Simulation summary

| Compound | Symmetry | Functional | Remark | ΔE_f [eV atom⁻¹] |
|---|---|---|---|---|
| BaGeO3 | P212121 | PBEsol+D3 | doubtful: it includes the strain energy of another functional's geometry | -2.4 |
| Sn3Si | P-4m2 | PET-OMAD-S (machine-learned potential) | - | 0.1 |
| ZrTi2Ni2Si3 | Pm | vdW-DF | - | -0.4 |
| MgCaO4 | P21/c | PBEsol+D3 | doubtful: it includes the strain energy of another functional's geometry | -2.0 |